Computed values

## Li3NdTm2Se6 in C2/m
r2SCAN shifted to the HSE06 gap results
remark: 4f levels left out
calculated absorption onset relative to the band gap: 1.10 eV
direct-transition absorption onset at α = 10 × 10⁴ cm⁻¹: 3.54 eV
absorption coefficient at 589 nm from direct transitions: 0.00 per μm
theoretical maximum power conversion efficiency of a 0.5 μm thick solar cell from direct absorption: 1.4 %